DFT results

compound	symmetry	case	functional	remark	specific surface energy [J m⁻²]
Sc6IrSb2 (10-10) surface	#189	19.8 Å thick	PBEsol	-	1.12
Ba2MgH6 (111) surface	#225	18.4 Å thick	PBEsol	-	0.32
Pd6BBi2 (111) surface	#225	19.3 Å thick	PET-OMAD-S (machine-learned potential)	-	0.77
SrAgZn2In (010) surface	#44	8.7 Å thick	r²SCAN	-	0.78
Co4InO8 (001) surface	#216	8.1 Å thick	r²SCAN	-	0.87
CsNa2F3	Immm	(010) surface, 6.9 Å film	SevenNet-l3i5 (machine-learned potential)	-	0.28
SrCu3 (11-20) surface	#166	8.3 Å thick	rev-vdW-DF2	doubtful: it includes the strain energy of another functional's geometry	1.06
V2Al3 (110) surface	#83	8.5 Å thick	SevenNet-l3i5 (machine-learned potential)	-	2.17
Cd5S4Se	I-4	(100) surface, 13.9 Å film	r²SCAN	-	0.79
Zr8N3O2 (110) surface	#12	5.5 Å thick	vdW-DF3-opt2	doubtful: it includes the strain energy of another functional's geometry	1.99
LaAuAl (100) surface	#44	6.9 Å thick	HSE12s	doubtful: it includes the strain energy of another functional's geometry	1.21
Mg2ZrO4 (010) surface	#12	5.0 Å thick	PBEsol	-	1.66
SrPdP (001) surface	#198	12.7 Å thick	PBEsol	-	1.06
YFe2Ge2 (100) surface	#139	3.9 Å thick	CHGNet 0.3.0 (machine-learned potential)	-	0.99
LuIrAl (10-10) surface	#189	17.9 Å thick	r²SCAN	-	1.74
MgHfPtPd (110) surface	#216	11.4 Å thick	r2SCAN+SOC	doubtful: it includes the strain energy of another functional's geometry	1.50